Compound, Symmetry, System, Functional, Remark, Result
tetragonal Al6AgSr, P4/mmm, -, r2SCAN-L, -, DOS within ~0.2 eV of E_F 0.294 states/eV per atom
monoclinic WP4, C2/m, -, DFT-PBEsol, -, "DOS within ~0.2 eV of E_F 0.326 states/eV per atom; G_H 99.74 GPa; E_Hill 246.0 GPa; polarization-averaged intraband plasma energy 3.552 eV; product of resistivity and electron mean free path, averaged over directions 20.53 10⁻¹⁶ Ω m²; Poisson's ratio from the Hill-averaged bulk and shear moduli 0.233"
TiSe, P63/mmc, -, LDA (VWN), -, DOS within ~0.2 eV of E_F 0.572 states/eV per atom; average Fermi velocity 2.463 10⁵ m/s
tetragonal Ga2CuNi, I-4m2, -, DFT (LDA), -, DOS within ~0.2 eV of E_F 0.342 states/eV per atom; average Fermi velocity 6.800 10⁵ m/s
tetragonal CdPt2Fe, P4/mmm, -, optB88-vdW, -, DOS within ~0.2 eV of E_F 0.635 states/eV per atom; average Fermi velocity 4.670 10⁵ m/s; spin polarization around the Fermi energy -52.85 %; maximum site-projected spin moment 2.998 μB
rhombohedral IrB4, R-3m, on the lattice of NiB4, DFT-HSE06, -, DOS within ~0.2 eV of E_F 0.273 states/eV per atom
tetragonal PdRuTi4, P4/mmm, -, DFT (LDA), "doubtful: the average over energy may be far from the value at the Fermi level itself, and can even change the other way", DOS within ~0.2 eV of E_F 0.716 states/eV per atom
tetragonal CuLi4, I4/mmm, -, AM05, -, DOS within ~0.2 eV of E_F 0.418 states/eV per atom